DFT results

Within r2SCAN, the Nb6InSb (1 0 0) surface (Pm-3) (terminated by a half layer of Nb2Sb, with Nb beneath) is found to have an outward relaxation of surface Nb atoms relative to the slab center of -0.34 Å and an outward relaxation of surface Sb atoms relative to the slab center of -0.03 Å.